Computed values

| Compound | Symmetry | System | experiment | Functional | Remark | Result |
|---|---|---|---|---|---|---|
| gallium(II) sulfide (GaS) | - | two-dimensional structure | - | MS2 | - | minimum optical phonon frequency ω_min at the Γ point (imaginary modes negative) 69.38 cm^-1 |
| orthorhombic ordered Ta0.5Nb0.5P | Imm2, No. 44 | - | - | PET-OMat-S (machine-learned potential) | without LO-TO splitting | maximum zone-center phonon frequency (no LO-TO splitting) 382 cm^-1 |
| Be3CoFe8O16 | P-4m2 | - | - | PBE+U | - | ΔEf -1.9 eV atom⁻¹ |
| tetragonal Cr2LaO7Sr2 | I4mm, No. 107 | - | - | PBE+U | - | unit-cell parameter a 3.881 angstrom; c-axis lattice parameter 20.52 angstrom |
| hexagonal CoPd | P-6m2, No. 187 | under uniaxial strain of -0.75% in the [0001] direction | - | MACE-MPA-0 (machine-learned potential) | - | strain energy Es 0.668 meV per atom; uniaxial normal stress (compression negative) -2.126 GPa |
| ilmenite-type MnNiO3 | - | - | - | PBE+U | - | volume 10 A^3/atom |
| trigonal Ge2Si3Sn | P3m1, No. 156 | under uniaxial strain of -1% in the [1-100] direction | - | PBE | - | strain averaged over the two transverse directions 0.227 % |
| trigonal FeNiPt | P3m1, No. 156 | ε_biax = +1% in the (0001) plane | - | optB86b-vdW | - | electronic DOS in a window of about ±0.2 eV centered on the Fermi energy 0.927 states/eV per atom; Fermi velocity averaged over the Fermi surface 3.769 10⁵ m/s; degree of spin polarisation around EF -59.78 %; maximum spin magnetic moment on a single atom 2.805 Bohr magnetons; strain energy Es 3.286 meV per atom; avg. in-plane stress (+ = tension) 4.083 GPa |
| monoclinic Al2BGaN4 | Pm, No. 6 | - | - | HSE03 | - | calculated bandgap 4.6 eV |
| cubic BaTiO3 | Pm-3m | - | band gap 3.41 eV (thermal gap from high-temperature equilibrium conductivity (above 600 C), conductivity minimum vs PO2) | HSE06 | - | calculated Eg (direct) 3.149 eV |
| BaLa2CoO5 | P4/mbm | - | - | PBE+U | - | volume 16 A^3/atom |
| monoclinic AlAs6In5 | Cm, No. 8 | - | - | PET-OMAD-S (machine-learned potential) | - | volume 27 A^3/atom |
| monoclinic AsGa2N | Cm, No. 8 | ε_biax = -1% in the (001) plane | - | r2SCAN | - | electronic DOS in a window of about ±0.4 eV centered on the Fermi energy 0.057 states/eV per atom; strain energy Es 2.052 meV per atom; avg. in-plane stress (+ = tension) -1.947 GPa |
| orthorhombic GeSiSn | Imm2, No. 44 | under uniaxial strain of +2% in the [100] direction | - | r2SCAN | - | strain energy Es 3.295 meV per atom; uniaxial normal stress (compression negative) 2.113 GPa |
| monoclinic LaLuO8Ta2 | P2, No. 3 | - | - | MACE-MPA-0 (machine-learned potential) | - | volume 13 A^3/atom |
| hexagonal AlBN2 | P-6m2, No. 187 | - | - | LDA | - | ΔEf -0.7 eV atom⁻¹ |